Simulation summary

PET-OMat-S (machine-learned potential) gives a substitutional P impurity at the N site in La4NS3Cl3 (P63mc, No. 186) (1 out of 4) a substitution energy of 2.79 eV. LDA predicts that Zr substituting for Ta in TaP (I41md) (1 in 18) (remark: doubtful: it includes the strain energy of another functional's geometry) has a substitution energy of -0.43 eV. N12 gives a substitutional Cl impurity at the O site (site 1 of 8) in Ti2TaNbO8 (Cm, No. 8) (1 out of 32) (remark: doubtful: it includes the strain energy of another functional's geometry) a substitution energy of 3.57 eV. HSE predicts that Al substituting for Co in CuCoSnS4 (Imma) (1 in 4) (remark: doubtful: it includes the strain energy of another functional's geometry) has a substitution energy of -1.81 eV. PET-MAD-S 1.6 (machine-learned potential) gives a substitutional Sb impurity at the Te site in Pb2SeTe (Pmmn, No. 59) (1 out of 8) a substitution energy of 1.05 eV. r²SCAN gives a substitutional Au impurity at the Si site (site 2 of 2) in two-layer pseudowollastonite (calcium metasilicate) (1 out of 6) a substitution energy of 11.80 eV. GGA-PBEsol predicts that a substitutional Ni impurity at the Au site in Au2Cu3 (P4/m, No. 83) (1 out of 12) has a substitution energy of 0.22 eV. r²SCAN predicts that Li substituting for Ni in W6PtNi (P4/mmm) (1 in 4) has a substitution energy of 1.39 eV. GGA-PBEsol gives a substitutional Cd impurity at the Pt site in fluorite-type platinum dialuminide (Fm-3m, No. 225) (1 out of 16) (remark: doubtful) a substitution energy of 2.90 eV. r²SCAN-L gives Bi substituting for Ti in K2TiNbO6 (P4mm) (1 in 4) (remark: doubtful: it includes the strain energy of another functional's geometry) a substitution energy of 6.09 eV. SevenNet-l3i5 (machine-learned potential) predicts that a substitutional Cl impurity at the F site in calcium hexafluorotitanate (CaTiF6) (Fm-3m, No. 225) (1 out of 24) has a substitution energy of 2.71 eV. AM05 gives a substitutional Sn impurity at the Hf site in HfTaN2 (P-3m1, No. 164) (1 out of 9) (remark: doubtful: it includes the strain energy of another functional's geometry) a substitution energy of 4.33 eV.